Computed values

## CsAlSe2(100) (C2/c, #15), 10.6 Å film
hybrid DFT (HSE06) results
specific surface energy: 0.18 J/m²

## NbPdSi(110) (Pnma, #62), 8.1 Å film
HISS results
remark: doubtful: it includes the strain energy of another functional's geometry
specific surface energy: 2.51 J/m²